According to HSE06+D3, SnSr$_{2}$S$_{3}$ in #11 has a formation energy from the elements of -1.80 eV per atom.

According to DFT-r2SCAN, MoPb$_{15}$O$_{16}$ in #107 has a formation energy from the elements of -1.20 eV per atom.

At the DFT-r2SCAN level, Pt$_{4}$P in #166 shows a formation energy from the elements of -0.17 eV per atom.

At the DFT-HSE06 level, Al$_{2}$ZnTe$_{4}$ in #113 shows a formation energy from the elements of -0.59 eV per atom.

At the DFT-r2SCAN level, Bi2Zr9N6 in P-62m shows a formation energy from the elements of -1.31 eV per atom.

According to DFT-r2SCAN, VNi$_{4}$O$_{8}$ in #160 has a formation energy from the elements of -1.32 eV per atom.

According to r²SCAN+rVV10, 2H-MnBaO$_{3}$ in #194 has a formation energy from the elements of -2.69 eV per atom.

At the r²SCAN+rVV10 level, WBe$_{3}$N$_{4}$ in #121 shows a formation energy from the elements of -1.00 eV per atom.

According to DFT-r2SCAN, Zn$_{6}$TaMg in #225 has a formation energy from the elements of -0.09 eV per atom.

According to DFT-PBEsol, V2C in P-3m1 has a formation energy from the elements of -0.53 eV per atom. Experimentally, V2C (phase not stated) has a formation enthalpy of -147.4 kJ/mol.

According to DFT-HSE06, CoAl2O4 in Fd-3m has a formation energy from the elements of -2.74 eV per atom. Measurements on it find a formation enthalpy of -1947 kJ/mol (298 K).

According to DFT-HSE06, SnAlCaN$_{3}$ in #9 has a formation energy from the elements of -0.77 eV per atom.

At the DFT-HSE06 level, CaB2O4 in P21 shows a formation energy from the elements of -2.79 eV per atom. As measured, CaB2O4 (Pbcn) has a formation enthalpy of -2031 kJ/mol (298 K).

According to DFT-r2SCAN, GaCuTeS in #9 has a formation energy from the elements of -0.49 eV per atom.

At the DFT-r2SCAN level, Ag$_{35}$La in #187 shows a formation energy from the elements of 0.01 eV per atom.

According to DFT-r2SCAN, V$_{2}$CuO$_{5}$ in #59 has a formation energy from the elements of -2.17 eV per atom.

At the DFT-r2SCAN level, antiperovskite Ca$_{3}$PN in #62 shows a formation energy from the elements of -1.25 eV per atom.

According to DFT-r2SCAN, TiAlLaBaO$_{6}$ in #131 has a formation energy from the elements of -3.50 eV per atom.

At the DFT-r2SCAN level, Zr4W3Re5 in Pm shows a formation energy from the elements of -0.32 eV per atom.

At the DFT-r2SCAN level, Mg$_{2}$CaAsP in #14 shows a formation energy from the elements of -1.14 eV per atom.

According to DFT-r2SCAN, Pa$_{2}$PbO$_{6}$ in #162 has a formation energy from the elements of -3.19 eV per atom.

According to DFT-r2SCAN, Al$_{2}$Ir$_{2}$Zr$_{3}$Ho$_{5}$ in #216 has a formation energy from the elements of -0.52 eV per atom.

At the DFT-PBEsol level, WTiC$_{2}$ in #160 shows a formation energy from the elements of -0.57 eV per atom.

At the DFT-r2SCAN level, Ti3TaSiB7 in Cmcm shows a formation energy from the elements of -0.97 eV per atom.

According to r²SCAN+rVV10, Mg$_{2}$BaN$_{2}$ in #164 has a formation energy from the elements of -0.80 eV per atom.

At the DFT-r2SCAN level, BeS in #9 shows a formation energy from the elements of -1.15 eV per atom. In experiments on BeS (F-43m), the formation enthalpy is -55.8 kcal/mol, or -1.21 eV/atom (298 K).

According to r²SCAN+rVV10, CdLi$_{3}$AsSe in #166 has a formation energy from the elements of -0.97 eV per atom.

At the r²SCAN+rVV10 level, SnSi$_{7}$ in #63 shows a formation energy from the elements of 0.07 eV per atom.

According to r²SCAN+U, Fe$_{2}$Ba$_{3}$O$_{7}$ in #68 has a formation energy from the elements of -2.33 eV per atom.

According to r²SCAN+rVV10, C$_{3}$H$_{3}$O$_{3}$N$_{3}$ in #15 has a formation energy from the elements of -0.71 eV per atom.

At the vdW-DF-cx level, Sc$_{4}$O$_{6}$H$_{2}$S in #166 shows a formation energy from the elements of -2.85 eV per atom.

At the DFT-HSE06 level, MoMgN$_{2}$ in #194 shows a formation energy from the elements of -0.94 eV per atom.